{"compound": "*HCOOH → *COOH + *H on CO*-precovered Ru(10-15), 8.9 CO* nm⁻²", "system": "lateral cell area: 1.35 nm²", "method": "harmonic transition-state theory on r2SCAN+rVV10//rev-vdW-DF2", "remark": "the same calculation in rev-vdW-DF2 missed its lab check on clean surfaces' barriers; the barrier may be too high, as the path starts above the reactants' lowest state; the layer rearranges into a higher form than its reference, and a lower one may exist; the search may have missed a lower arrangement of the layer; any barrier to entering the layer is left out", "log10 of the reactive sticking coefficient at 300 °C, neglecting site blocking by the layer": 0.0}